We ran finite-field PBEsol on those unreacted O-H bonds that were held in place (4 per cell) around the step O-HfBr3* + H → O-HfBr2* + HBr (earlier: HfBr4 binds at O-H and loses Br as HBr) on α-cristobalite SiO2(101) with 4.9 single silanols per nm² (1.6 nm² cell) (remark: not checked against measurements; the product may have lower forms; each bond is taken as a local mode) and found that its total stretching-mode intensity I<sub>IR</sub> after the reaction step (surface-normal field) is 32 km/mol.